According to HSE06+D3(BJ), triclinic Hg₃GeO₄ (space group P1, #1) (+1.5% biaxial strain in the (100) plane, other dimensions held) has a computed VBM–CBM gap of 2.71 eV.

According to HSE06+D3, ScOI (space group C2/m) (-3% biaxial strain in the (100) plane, other dimensions held) has a computed VBM–CBM gap of 3.00 eV.

At the DFT-LDA level, tetragonal AgBaAsO₄ (space group P4̄2c, #112) (on the lattice of BaAgPO4) shows a computed VBM–CBM gap of 1.80 eV.

According to HSE06 hybrid DFT, cubic lithium hafnium iridium silicide (LiHfIrSi) (space group F4̄3m, #216) has a computed VBM–CBM gap of 2.47 eV.